Calculated properties

Within r2SCAN, monoclinic SbTeSe$_{4}$ in P2/m, monoclinic (remark: doubtful: the cell and its end members may not have kept one structure) is found to have an energy of mixing from SbTe5 and SbSe5 in the P2/m structure of -53.91 meV/atom.